Formula; Space group; System; Functional; Result
Th2PtAs2; P63/mmc; (10-13) facet; r²SCAN+rVV10; surface formation energy 1.44 J m-2
SbO2(OH); P21/c; -; r²SCAN; bulk modulus K 63 GPa
Y3Ni2Ga7; Cmmm; -; r²SCAN; "shear modulus 56 GPa; Young's modulus (Y) 140 GPa"
SrMo2O4(AsO4)2; P21/c; -; r²SCAN+rVV10; calculated direct band gap 3.25 eV
chalcopyrite BeSnAs2; -; -; Boltzmann equation in the hybrid HSE06; "relative coherence contribution to the lattice thermal conductivity at 300 K (BTE, HSE06) 0.42 %; κL,max/κL,min at 300 K (HSE06, BTE) 1.13; HSE06 Boltzmann-transport lattice thermal conductivity κl along the poorest-conducting direction at 300 K 25.04 W m⁻¹ K⁻¹; mode-averaged relative phonon linewidth ⟨Γ/ω⟩ (HSE06 + BTE, 300 K) 0.26 %; orientation-averaged phonon thermal conductivity at 300 K calculated with the HSE06 hybrid functional 27.1 W m⁻¹ K⁻¹"
Mg4In2N; I41/amd; -; r²SCAN+rVV10; cell volume per atom 18.0 A^3/atom
SrSb3O6; R-3; -; GGA-PBEsol; "theoretical density 6.17 g cm⁻³; signed distance to the hull of all other phases (positive above) 201 meV per atom; density of states at the Fermi level 0.26 per eV per atom"
Mg2ZrSn; Fm-3m; -; r²SCAN, from the optical spectrum; intraband plasma frequency 5.01 eV